Calculated properties

According to ωB97M-V/C-PCM//B3LYP-D4, the aqueous cleavage of the Si-O bond of Si(OH)3-OSiH3 (a cluster model of SiO2) by H3PO4 (4 further explicit waters, etchant at 1 mol/L, associative path) (remark: this method missed its lab check) has a Δ‡G at 25 °C (greatest increase from the reactants or any preceding local minimum) of 75.9 kJ mol⁻¹ and a log10 of the Eyring rate constant per bond (s⁻¹) at 25 °C and 1 M etchant of -0.5.

According to r2SCAN+rVV10, Cr on Mo's site beside an adatom of H in free-standing monolayer 2H-MoSe2 has a stable charge state at midgap Fermi level of 0.00 e.

According to PBEsol, Re in P63/mmc (in tension along [0001], other stresses relaxed) (remark: in r2SCAN the structure is unstable, or nearly so, even before it's strained) has a true stress σ at a tensile strain of 15% of 54.7 GPa, a true stress σ at a tensile strain of 17.5% of 57.5 GPa, a true stress σ at a tensile strain of 20% of 58.9 GPa, a true stress σ at a tensile strain of 22.5% of 58.5 GPa and a true stress σ at a tensile strain of 25% of 56.5 GPa.

According to r2SCAN+rVV10, a shorted capacitor of wurtzite GaN (0001) between LaO-ended LaNiO3(001) electrodes (8 cation planes thick, cubic perovskite LaNiO3 strained to fit the film, single domain, planes counted from the interface that the polarization points away from) (remark: not checked against measurements; an electrode reconstructed; an interface reacted) has a layer-resolved density of states at EF for cation layer 7 of 0.029 per eV per cation and a layer-resolved density of states at EF for cation layer 8 of 0.19 per eV per cation.

At the HSE06-D3(BJ)//r2SCAN+rVV10 level, the reaction MgCl2(NMe3)* + 2 H* (on O) → Mg vacancy holding 2 H + MgCl2(NMe3)(g) at a top Mg atom (originally bonded to 5 O) on adsorbate-free MgO(100) (simulation cell with a 1.41 nm² cross-section parallel to the surface) (remark: not checked against measurements; a state may be metastable) shows an energy cost of releasing the etch product from the surface into the gas phase of 3.31 eV.

According to (RPA+rSE)@PBEsol//r2SCAN+rVV10, the reaction H2O(g) → O(surface) + H2(g) on diamond(111), with one H on each top C atom, after adsorbing 1.1 O per nm² (0.88 nm² cell) (remark: r2SCAN+rVV10 missed its lab check on metals) has a mean reaction energy between zero coverage and this coverage of 0.72 eV.

According to r²SCAN, an O atom (bonded to 3 In and 1 Ga at 1.98 to 2.32 Å) in a-In-Ga-O (cation ratio In:Ga = 3:1) (undefected host, quenched structure no. 6) (remark: such values missed their lab check; a learned potential made the glass) has a ¹⁷O quadrupole coupling constant (C_Q) of 3.07 MHz and a ηQ of 0.31.

According to optB86b-vdW on r2SCAN geometries, an In interstitial defect in tungsten mononitride in Pm-3m, No. 221 (remark: not checked against measurements; it pushes an atom of W off its site) has an E_sol(In) vs. bulk In of 4.25 eV.

At the r2SCAN+rVV10//rev-vdW-DF2 level, Si-terminated NbSi₂(10-12) with 13.7 Si per nm² preadsorbed plus adsorbed atomic H (1.53 nm² of surface per periodic cell) (remark: the same calculation in rev-vdW-DF2 missed its lab check on clean surfaces; the layer has a lower arrangement that the search missed) shows an energy of formation from H₂(g) of -0.55 eV and a shift in adsorption energy vs. the clean surface (positive if weaker) of -0.01 eV.

According to r2SCAN+rVV10, antipolar orthorhombic (Pbca) ZrO2 with Ca on 6.25% of the cation sites and compensating vacancies on 3.12% of the O sites (clamped to the polar phase's (111) plane at +2% biaxial strain, in its own lowest orientation, one quasi-random Zr30Ca2O62 cell) (remark: not checked against measurements) has a shortest lattice parameter of the pseudocubic cell of 5.100 Å, an intermediate pseudocubic lattice parameter of 5.161 Å and a longest pseudocubic lattice parameter of 5.291 Å.

At the transition-state theory with Eckart tunneling on PW6B95-D3(BJ)//ωB97X-D3(BJ) level, the gas-phase reaction Rh(hfac)(CO)₂ + CH₃OH → RhH(CH₃O)(hfac)(CO)₂ (hfac: hexafluoroacetylacetonate) (remark: the same calculation in ωB97M-V missed its lab check on rates; may be far slower at low pressure) shows a log₁₀ of the rate coefficient in cm³ molecule⁻¹ s⁻¹ at 100 °C in the high-pressure limit of -39.4, a log₁₀ of the rate coefficient in cm³ molecule⁻¹ s⁻¹ at 200 °C in the high-pressure limit of -34.1, a log₁₀ of the rate coefficient in cm³ molecule⁻¹ s⁻¹ at 300 °C in the high-pressure limit of -30.6 and a log₁₀ of the rate coefficient in cm³ molecule⁻¹ s⁻¹ at 400 °C in the high-pressure limit of -28.2.

At the r²SCAN level, an H atom (neighbours Zn at 1.68 Å (which has 3 O), Zn at 1.68 Å (3 O); nearest O at 2.87 and 2.94 Å) at an O vacancy holding one H (charge 0; as H on metal; the missing O was bonded to 1 In and 2 Zn; nearest metals Zn at 1.6 Å, Zn at 2.0 Å, In at 2.1 Å, Zn at 3.8 Å and In at 4.0 Å) in a-InGaZnO₄ at a low density of 5.24 g/cm³ (remark: a learned potential made the glass; it may ionize in a larger cell; this form is never the stable one in HSE06) shows a local s spin magnetization inside the PAW sphere of 0.026 electrons.

According to r2SCAN+rVV10, wurtzite ZnO with Y on 12.5% of the cation sites and compensating vacancies on 6.25% of the cation sites (stress-free, one quasi-random Zn39Y6O48 cell) (remark: not checked against measurements) has a kt² of 11.8 %.

According to HSE06 on r2SCAN geometries, the O atom (of those within 4 Å) whose 1s level changes most at an O vacancy holding two H (charge 0) in a-Ga-Zn-O (cation ratio Ga:Zn = 1:2) (remark: such values missed their lab check; a learned potential made the glass; some sites include a lasting rearrangement of the glass) has a mean absolute nuclear quadrupole coupling constant C_Q of oxygen-17 across 7 sites of 3.41 MHz, a ¹⁷O C_Q magnitude (min of 7 sites) of 1.90 MHz, a ¹⁷O NMR quadrupolar coupling magnitude abs(C_Q), highest of 7 sites of 4.93 MHz and a spread (1 s.d.) in the absolute value of the nuclear quadrupole coupling constant C_Q of ¹⁷O among 7 sites of 1.08 MHz.

According to PBE0-D3(BJ) on r2SCAN+rVV10 geometries, the reaction Sn-O + NH3 → Sn-NH2 + H-O of one molecule with one Sn-O bond in amorphous ZnSnO3 (at one 1.96 Å bond picked for a low transition state, with the attacked Sn bonded to 5 O, and the leaving O to 1 Sn and 2 Zn at angles of 110° and 112° to the bond) (remark: barely checked against measurements; a learned potential made the glass; other bonds change too; probably about 0.2 eV too low, to judge by coupled cluster on molecules; the search is unsure in glasses with a metal; the attacked bond doesn't fully break; includes a lasting rearrangement of the glass; a higher saddle may lie on the way) has a TS energy (relative to the isolated molecule and bare glass) of 1.06 eV.

At the optB86b-vdW on r2SCAN geometries level, interstitial Sb (Sbᵢ) diffusion in niobium nitride in P-6m2, No. 187 (remark: not checked against measurements) shows an E_int − E_min, with E_int for the true interstitial and E_min for the lowest-energy form, on a host site of 2.07 eV.

According to RPBE on r2SCAN geometries, In diffusion via vacancies in Al₃Ru₂ in I4/mmm, No. 139 (substitutional on the Al site, paired with V_Al) (remark: not checked against measurements) has a vacancy–solute binding energy, positive for attraction of 0.23 eV.

At the r2SCAN ΔSCF on HSE06 geometries level, a Hf atom (bonded to 6 O at 2.00 to 2.19 Å; 2.4 Å from the defect's centre; 3.4 Å into the orthorhombic Hf0.5Zr0.5O2 from the interface) at an O vacancy (charge +2; 4.5 Å into the orthorhombic Hf0.5Zr0.5O2 from the interface) in a stack of orthorhombic Hf0.5Zr0.5O2(100) on amorphous SiO2 (remark: atoms' shifts narrowly missed their lab check; one small model of the interface; the alloy is an ordered stand-in; the frozen core made Hf's shifts 21% too large in test molecules) shows an EB(Hf 4f, with defect) − EB(Hf 4f, same atom without defect) of 0.00 eV.

At the optB88-vdW//rev-vdW-DF2 level, Al(CH₃)₂ adsorbed on (110)-oriented, Al/Ni-terminated NiAl after prior adsorption of 7.5 CH₃ per nm² (0.94 nm² of surface per periodic cell) (remark: the same calculation in rev-vdW-DF2 missed its lab check on clean surfaces; the layer rearranges into a higher form than its reference, and a lower one may exist; an adsorbed state may be short-lived; the layer has a lower arrangement that the search missed) shows a formation energy relative to Al(s), CH₄(g) and H₂(g) of 0.80 eV and a shift in adsorption energy vs. the clean surface (positive if weaker) of 0.73 eV.

At the transition-state theory on rev-vdW-DF2//r2SCAN+rVV10 level, the reaction Ga(CH3)2* + H* → GaCH3* + CH4(g) (elimination from an adsorbed fragment; the group's CH3 leaves with the other site's H) at two bonded surface atoms (In-H and N-Ga(CH3)2) on otherwise clean InN(10-10) surface (cell cross-section 1.61 nm² parallel to the surface) (remark: not checked against measurements; a carrier lies partly on the slab's underside; the surface rearranged as it relaxed) shows a log10 of the rate constant in s⁻¹ at 400 °C of 1.3, a log10 of the rate constant in s⁻¹ at 550 °C of 3.4 and a log10 of the rate constant in s⁻¹ at 700 °C of 4.9.

At the RPBE//r2SCAN+rVV10 level, a neutral Sc atom on Ga's site in clean GaN(000-1)-2×2 with Ga adatoms (1.05 nm² cell) (remark: r2SCAN+rVV10 missed its lab check) shows a L6-to-adatom-site segregation energy, negative if favourable of -1.57 eV, a segregation energy from the sixth atomic layer to the second atomic layer, negative if favourable of -1.21 eV and an E_seg, 6th → 4th layer (negative if favorable) of -0.06 eV.

According to r2SCAN on r2SCAN+rVV10 geometries, a Ti atom (bonded to 4 F, and to 2 O of the surface) of intact adsorbed TiF4 on α-quartz SiO₂(0001) with a geminal silanol density of 9.7 nm⁻² (surface coverage 0.70 nm⁻²) has a Ti Bader charge (ground state) of 2.44 e.

At the rev-vdW-DF2 level, *CH₃CHCH₂ → *CH₃CCH₂ + *H on the Si/Ti-terminated Ti₅Si₃(0001) facet (remark: not checked against measurements; the program warned about an electronic state) shows a ΔE_rxn (species adsorbed separately) of -1.23 eV.

According to r2SCAN+rVV10, a supported Ti_4 cluster on bare GaN(10-10) (most stable configuration found, no reaction with the surface) (remark: this method missed its lab check; the intact adatom is only metastable; rests on an intact structure that is metastable against reacting with the surface; the program warned about an electronic state; the flat form isn't level) has a binding energy per atom relative to isolated adatoms (positive = bound) of 0.00 eV and an E_(N−1) + E1 − EN (adsorbed clusters and isolated adatom) of -0.31 eV.